Simulation summary

crystal, space group, system, method, calculated E_gap [eV], measured
CeCo2Si2, I4/mmm, "(100) surface, 7.8 Å film", PBEsol, 0.00, "bulk CeCo2Si2 (I4/mmm): band gap = 0 eV (a metal, no gap)"